Calculated properties

formula; case; method; remark; result
amorphous InGaZnO4 quenched at 270 K/ps; "O atom (neighbours Ga at 1.79 Å (which has 4 O), Zn at 1.93 Å (4 O), Zn at 1.99 Å (4 O); 2.6 Å from the defect) at interstitial H (charge -1; as H on metal; nearest metals Ga at 1.6 Å, Ga at 2.0 Å, In at 2.6 Å, Zn at 3.5 Å and Zn at 3.5 Å)"; HSE06 on r²SCAN geometries; "such values missed their lab check; a learned potential made the glass; usually not the lowest form at this charge"; "oxygen-17 quadrupolar coupling C_Q 4.98 MHz; quadrupole asymmetry parameter η 0.72"
a-InZnO (In:Zn = 1:3); "O atom (bonded to 3 In and 1 Zn; 1.59 Å from the defect) at interstitial H (charge -1; as a hydroxyl; nearest metals In at 2.3 Å, Zn at 2.4 Å, Zn at 2.6 Å, In at 2.7 Å and Zn at 2.7 Å)"; HSE06 on r²SCAN geometries; "such values missed their lab check; a learned potential made the glass; it may ionize in a larger cell; metals trap two of the electrons, and in HSE06 such forms are almost never as stable as charge +1"; oxygen-17 quadrupolar coupling C_Q 1.94 MHz
amorphous In-Ga-Zn oxide (In:Ga:Zn = 2:2:1); O atom (bonded to 1 In, 1 Ga and 1 Zn at 1.82 to 2.13 Å), defect-free, quenched sample 2; HSE06 on r²SCAN geometries; "such values missed their lab check; a learned potential made the glass"; oxygen-17 quadrupolar coupling C_Q 5.47 MHz
amorphous In-Ga oxide (In:Ga = 2:1); "O atom (bonded to 2 In and 1 Ga; 2.64 Å from the defect) at interstitial H (charge -1; as H on metal; nearest metals In at 1.9 Å, In at 1.9 Å, Ga at 2.5 Å, Ga at 2.6 Å and In at 3.2 Å)"; r2SCAN; "such values missed their lab check; a learned potential made the glass; usually not the lowest form at this charge; includes a lasting rearrangement of the glass"; "oxygen-17 quadrupolar coupling C_Q 5.20 MHz; quadrupole asymmetry parameter η 0.33"
amorphous-phase Ga2O3; "O atom (bonded to 3 Ga; 3.72 Å from the defect) at interstitial H (charge -1; as H on metal; nearest metals Ga at 1.6 Å, Ga at 2.8 Å, Ga at 2.9 Å, Ga at 3.0 Å and Ga at 3.2 Å)"; r2SCAN; "such values missed their lab check; a learned potential made the glass; usually not the lowest form at this charge"; "oxygen-17 quadrupolar coupling C_Q 5.66 MHz; quadrupole asymmetry parameter η 0.21"
a-InGaO (In:Ga = 3:1); O atom (bonded to 3 In and 1 Ga at 2.09 to 2.38 Å), melt-quench model no. 4, without defects; r²SCAN with semicore states; "such values missed their lab check; a learned potential made the glass; the sign means little, as η is near 1"; oxygen-17 quadrupolar coupling C_Q 2.43 MHz
amorphous In-Ga oxide (In:Ga = 1:1); "O atom (bonded to 2 In and 2 Ga; 3.73 Å from the defect) at interstitial H (charge +1; as a hydroxyl; nearest metals In at 2.6 Å, In at 2.7 Å, In at 2.7 Å, In at 3.0 Å and Ga at 3.0 Å)"; r2SCAN; "such values missed their lab check; a learned potential made the glass; includes a lasting rearrangement of the glass"; "oxygen-17 quadrupolar coupling C_Q 2.66 MHz; quadrupole asymmetry parameter η 0.55"
amorphous multicomponent oxide with In, Ga and Zn cations in a mole ratio of 2:1:1; "O atom (bonded to 3 Ga; 2.87 Å from the defect) at interstitial H (charge -1; as a hydroxyl; nearest metals Ga at 2.4 Å, Zn at 2.6 Å, Ga at 2.6 Å, Ga at 2.6 Å and In at 2.9 Å)"; HSE06 on r²SCAN geometries; "such values missed their lab check; a learned potential made the glass; the structure isn't a minimum in HSE06; metals trap two of the electrons, and in HSE06 such forms are almost never as stable as charge +1; includes a lasting rearrangement of the glass"; oxygen-17 quadrupolar coupling C_Q 5.01 MHz